Simulation summary

- MgLa$_2$Co$_2$ (010) surface [Immm], film thickness 5.7 Å: r2SCAN+rVV10 work function 3.5 eV
- ordered In$_{0.875}$Ga$_{0.125}$P$_{0.625}$As$_{0.375}$ [P3m1]: M05 computed largest gap near E$_F$ 1.697 eV, computed E$_{gap}$ (HOMO-LUMO) 1.697 eV
- MoPtNi$_4$ [F$\bar{4}$3m], Zn-on-Ni substitution (Zn$_\text{Ni}$), 1 out of 16: HSE06 substitutional energy -0.6 eV
- FGT [P6$_3$/mmc], nanosheet, 1 monolayer: HSE06+D3(BJ) computed bandgap 0.0 eV
- UHg$_2$ (10$\bar{1}$1) surface [P6/mmm], film thickness 9.8 Å: PBEsol surface formation energy 1.0 J/m²
- ordered In$_{0.5}$Ga$_{0.5}$P$_{0.5}$Sb$_{0.5}$ [P3m1], Ge-on-Ga substitution (Ge$_\text{Ga}$), doped with 11.1% germanium: r2SCAN computed largest gap near E$_F$ 0.315 eV, computed E$_{gap}$ (HOMO-LUMO) 0.000 eV
- NbWS3Se [Pm], sheet, 2 layers: r2SCAN+D3(BJ) cleavage energy E$_{cl}$ 0.5 J/m²
- Fe$_4$Pt$_3$Ni (110) surface [P4/mmm], film thickness 5.6 Å: LDA (remark: doubtful: it includes the strain energy of another functional's geometry) surface formation energy 3.0 J/m²
- ScNi2Al [Fm-3m], (110) surface, 6.3 Å film: PBEsol work function 4.1 eV
- ZnGaAlO$_4$ [Imma]: DD-RSH-CAM computed bandgap 6.7 eV
- CmCl3 [P63/m], (10-10) surface, 12.7 Å film: BEEF-vdW largest on-site spin moment 6.691 μ_B
- ordered SnS$_{0.5}$Se$_{1.5}$ [R$\bar{3}$m], nanosheet, number of layers: 2: HSEsol (remark: doubtful: this k-mesh is coarse for a metal) IP 6.7 eV
- Nb$_2$VW [P4/mmm]: PBEsol (remark: not the ground state; doubtful) density of states within about 0.4 eV of the Fermi energy 1.196 states/eV per atom
- Ca$_2$MoO$_5$ [C2]: PBEsol average volume per atom 15 Å^3/atom
- defect wurtzite HC$_2$N$_3$, neutral N interstitial (N$_\text{i}$), 48-atom supercell, elemental reference states: mBEEF (remark: doubtful: it includes the strain energy of another functional's geometry) formation energy E$_f$ 7.5 eV
- TlCdBr$_3$ (001) surface [Pnma], film thickness 7.6 Å: HSE06 computed lowest direct bandgap 4.277 eV